First-principles data

amorphous ternary oxide containing gallium and zinc in a mole ratio of 2 to 1, 96 O atoms, undefected host, quenched structure no. 3 by r2SCAN (remark: not checked against measurements; a learned potential made the glass) → width (standard deviation) of the distribution of initial-state 1s shifts over oxygen atoms 0.43 eV, most negative O 1s core-level binding-energy shift from the average (initial-state approximation) -1.10 eV, most positive initial-state O 1s chemical shift from the average binding energy of these oxygen atoms 1.07 eV